crystal; case; functional; remark; result
polar orthorhombic (Pca21) ZrO2 with Mg on 3.12% of the cation sites and Ta on 6.25% of the cation sites; 0 GPa, one Zr29Ta2MgO64 quasirandom supercell, lowest of the unconstrained ferroelectric switching paths found, 32 formula units; HSE06 on r2SCAN+rVV10 geometries; -; calculated band gap (at the transition state) 5.50 eV
rock-salt MgO; Au_i, ground-state configuration along the migration path; GGA-PBEsol; "a rival form or path lies close; not checked against measurements"; "relaxation volume (charge -1, Fermi level at the valence band top) 45.3 Å³; relaxation volume (charge -1, Fermi level at the conduction band bottom) 35.5 Å³"
Ir(111)-(2×2) with 0.25 ML of O in fcc sites; "Cl atom (bonded to Sn, and to Ir of the surface; one of 2 alike) of intact adsorbed SnCl4, θ = 0.98 nm⁻²"; r2SCAN on r2SCAN+rVV10 geometries; at best metastable, as a reacted form is lower; "Bader charge of Cl (ground state) -0.45 e; Bader charge of Cl (with the core hole, counting its charge) 0.03 e; adsorbate's gain of Bader electrons with the core hole (which overstates the charge transfer) 0.65"
α-cristobalite SiO2(101) with 4.9 single silanols per nm²; "reaction O-H* + Ni(dmamp)2 → O-Ni(dmamp)* + Hdmamp (first ligand exchange; dmamp = 1-dimethylamino-2-methyl-2-propoxo), 1.63 nm² cell"; transition-state theory on ωB97M-V//r2SCAN+rVV10; "r2SCAN+rVV10 missed its lab check on barriers; a higher saddle may lie on the way; a lower path may exist; a spin crossing wasn't calculated; the products lie above the transition state"; "log10 of the rate constant of crossing the barrier in s⁻¹ (from the adsorbed state, 100 °C) 9.3; log10 of the rate constant of crossing the barrier in s⁻¹ (from the adsorbed state, 200 °C) 10.1; log10 of the rate constant of crossing the barrier in s⁻¹ (from the adsorbed state, 300 °C) 10.6; log10 of the rate constant of crossing the barrier in s⁻¹ (from the adsorbed state, 400 °C) 11.0"